{"compound": "AgCd2GaO4", "space_group": "I-42m", "method": "r²SCAN", "density ρ [g/cm^3]": 6.53, "decomposition energy (negative if stable) [meV atom⁻¹]": 81, "E_coh [eV atom⁻¹]": 3.64}